{"compound": "tetragonal Ga2AlNAs2", "space_group": "I-4m2", "method": "PET-OMat-S (machine-learned potential)", "formation energy [eV/atom]": -0.2}
{"compound": "tetragonal K2PdCl4 (potassium tetrachloropalladate(II))", "space_group": "P4/mmm", "method": "TPSS", "remark": "doubtful: it includes the strain energy of another functional's geometry", "formation energy [eV/atom]": -1.4, "measured": "formation enthalpy = -259 kcal/mol"}
{"compound": "indium antimonide-I", "method": "PBEsol", "formation energy [eV/atom]": -0.1, "measured": "formation enthalpy = -30.5 kJ/mol, or -0.158 eV/atom (zincblende, 300 K)"}
{"compound": "Li5Zn2", "space_group": "R-3m", "method": "PBEsol", "formation energy [eV/atom]": -0.1}
{"compound": "trigonal CuIr", "space_group": "P-3m1", "method": "SevenNet-0 (machine-learned potential)", "formation energy [eV/atom]": 0.1}
{"compound": "tetragonal PtS (platinum(II) sulfide)", "space_group": "P42/mmc", "method": "r²SCAN", "formation energy [eV/atom]": -0.5, "measured": "formation enthalpy = -83.1 kJ/mol (cooperite (B17), 298 K)"}
{"compound": "tetragonal LuVSe4", "space_group": "I41/amd", "method": "PBE", "formation energy [eV/atom]": -0.9}
{"compound": "hexagonal HfAl3B8", "space_group": "P6/mmm", "method": "optB88-vdW", "remark": "doubtful: it includes the strain energy of another functional's geometry", "formation energy [eV/atom]": -0.2}
{"compound": "D022 titanium trialuminide", "method": "PET-OMAD-S (machine-learned potential)", "formation energy [eV/atom]": -0.4, "measured": "formation enthalpy = -146.4 kJ/mol (DO22, 298 K)"}
{"compound": "tetragonal ScInN2", "space_group": "I-42d", "method": "PET-OMat-S (machine-learned potential)", "formation energy [eV/atom]": -0.8}
{"compound": "TiAl3-type InPd3", "space_group": "I4/mmm", "method": "PBEsol", "formation energy [eV/atom]": -0.5}
{"compound": "BeSTe4", "space_group": "I-4", "method": "PBEsol", "formation energy [eV/atom]": 0.1}